At the ωB97M-V/SMD//B3LYP-D4 with no outer waters level, aqueous [RuO2(C2O4)(H2O)] (trigonal bipyramidal, triplet, ligand bound by 2 carboxyl O; ligand, in any protonation state: oxalate) shows a minimum Wiberg bond order between Ru and a carboxyl O of the ligand of 0.45, a maximum bond order (Wiberg) between Ru and a coordinated carboxyl O of 0.53, a WBI(Ru–O_oxo) of 1.55 and a WBI(Ru–OH₂) of 0.29.